First-principles data

formula & case & functional & remark & result \\
\hline
SiH$_2$Cl$_2$* → SiH$_2$Cl* + Cl* step on Si-terminated CoSi$_2$(111) at a CO precoverage of 3.6 nm⁻² & 1.12 nm² surface supercell & harmonic transition-state theory on optB88-vdW//rev-vdW-DF2 & the same calculation in rev-vdW-DF2 missed its lab check on clean surfaces' barriers & log10 of the forward rate constant in s⁻¹ (200 °C) 2.6; log10 of the forward rate constant in s⁻¹ (300 °C) 4.2; log10 of the forward rate constant in s⁻¹ (400 °C) 5.3; log10 of the backward rate constant in s⁻¹ (300 °C, per site at unit coverages) 2.5; log10 of the reaction probability per collision from the gas (300 °C, if the layer doesn't block it) -6.8 \\
ZnO (wurtzite), Cd content 8.33% of cation sites & (0001) layer biaxially strained by +3%, one Zn$_{44}$Cd$_4$O$_{48}$ quasirandom cell, no configurational averaging & r²SCAN+rVV10 & not checked against measurements & electromechanical coupling kt² 20.3 % \\